Computed values

| formula | space group | case | theory | remark | result |
|---|---|---|---|---|---|
| KLiCrO₄ | I4̄, no. 82 | - | r2SCAN | doubtful | me* 4.84 m0 |
| CsCuF₆ | R3̄, no. 148 | - | PBEsol | - | softest optical mode frequency at q = 0 (negative if unstable) 58.91 cm⁻¹ |
| BaPd₃Ni₂ | P6/mmm, no. 191 | - | r2SCAN | - | c33 202.3 GPa; c44 56.03 GPa; ν_VRH 0.330; longitudinal acoustic velocity (polycrystalline average) 4.400 km s⁻¹; speed of sound (shear waves, polycrystal) 2.218 km s⁻¹; Debye temperature from elastic constants 284.9 K |
| COSe | R3m, no. 160 | at 1 GPa | PET-OMAD-S+D3(BJ) (machine-learned potential) | - | V/N 19.3 Å³/atom |
| PbZnSe₂ | I4̄2d, no. 122 | - | r2SCAN | doubtful: it relaxed to a cell whose proportions differ from the given one's by over 8% | formation energy -0.60 eV atom⁻¹ |
| L12 Fe₃Ga | - | +1% uniaxial strain along [110] | LDA | - | total magnetic moment per atom 1.69 Bohr magnetons per atom |
| InGaAlSb₃ | Cm, no. 8 | - | MS-PBEl | doubtful: it includes the strain energy of another functional's geometry | formation energy -0.14 eV atom⁻¹ |
| Yb₂NiPdSb₂ | P4̄m2, no. 115 | - | PBEsol | - | degree of spin polarisation around EF -63.58 %; largest on-site spin moment 0.256 μB; ν_VRH 0.298; longitudinal acoustic velocity (polycrystalline average) 3.819 km s⁻¹; speed of sound (shear waves, polycrystal) 2.047 km s⁻¹; Debye temperature from elastic constants 243.7 K |
| r-BN | R3m | +3% shear strain between [1-100] and [11-20] | HSE06 | doubtful | hole conductivity effective mass (directional harmonic mean) 0.882 m0 |
| Li2CN2 | I4/mmm | +1% biaxial strain in the (001) plane, other dimensions held | HSE06@PBE | - | computed electronic band gap 4.80 eV |
| IrAsS | Pmn2₁, no. 31 | - | PBEsol | - | k (193 nm) 2.241 |
| Fe2Pd8Co | C2/m | - | r2SCAN | - | D(E) averaged from about 0.4 eV below to about 0.4 eV above EF 0.709 states/eV per atom; degree of spin polarisation around EF -54.56 %; largest on-site spin moment 3.451 μB |
| Sn₂O₃H₂ | R3̄, no. 148 | - | GW (G0W0@PBEsol) | - | computed electronic band gap 3.92 eV |
| Hf₄ZnGaN₂ | P6̄m2, no. 187 | - | LDA | - | D(E) averaged from about 0.2 eV below to about 0.2 eV above EF 0.309 states/eV per atom |
| Cu8Ge | I4/mmm | - | PET-MAD-S 1.6 (machine-learned potential) | - | c44 80.29 GPa; ν_VRH 0.325; longitudinal acoustic velocity (polycrystalline average) 4.639 km s⁻¹; speed of sound (shear waves, polycrystal) 2.360 km s⁻¹; Debye temperature from elastic constants 345.2 K |
| LiYI₄ | P1̄, no. 2 | - | PET-OMat-S+D3(BJ) (machine-learned potential) | - | polycrystalline shear modulus in the Voigt-Reuss-Hill approximation 8.90 GPa; VRH Young's modulus 22.45 GPa; largest normal-mode wavenumber at the simulation cell's Brillouin-zone center 241.5 cm⁻¹; total energy with respect to the P2/m-ordered phase -4.978 meV atom⁻¹; ν_VRH 0.262 |